r2SCAN ΔSCF on r2SCAN+rVV10 geometries predicts that an O atom (in C5H8O2; bonded to H and C; donating an H bond to O) of reacted acetylacetone (enol) (turned into C6H11O2 (with CH3 from the slab, on Si)) on α-cristobalite SiO2(101) surface with 4.9 Si-CH3 groups per nm² (coverage 0.61 per nm²) (remark: its lab check passed, but had no case like this; other products may be lower) has a core-level O 1s binding energy (from the vacuum level of the adsorbate-free surface, calibrated to one measured line) of 537.76 eV, a core-level O 1s binding-energy shift (relative to the substrate's own line) of 0.94 eV, an initial-state part of the O 1s shift (relative to the substrate's own line) of 0.74 eV and a final-state (screening) part of the O 1s shift (relative to the substrate's own line) of 0.20 eV.